Within SevenNet-l3i5 (machine-learned potential), InCs2Cl5 (P4/mmm) is found to have a formation energy of -1.65 eV atom⁻¹.